According to PET-OMat, by classical dynamics, GdZr7O15F [P1] (temperature: 1000) has a mean αL (300–1000 K) from uMLIP molecular dynamics of 11.8 10⁻⁶/K.